First-principles data

compound; case; method; remark; result
the reaction Al(C2H5)2* + ScI3* → Al(C2H5)2I* + ScI2* on Al/Sc-terminated Al3Sc(111); -; harmonic transition-state theory on optB88-vdW//rev-vdW-DF2; "the same calculation in rev-vdW-DF2 missed its lab check on barriers; an adsorbate has partly split; a lower path, on which other bonds change too, may exist"; log10(k_rev/s⁻¹) at 300 °C, per site at unit coverages 8.0
Ir_3 cluster on 1L-MoSe₂; unreacted with the surface; r2SCAN+rVV10; "this method missed its lab check; the flat form isn't level"; energy of the heaped or upright form less the flat-lying form -0.69 eV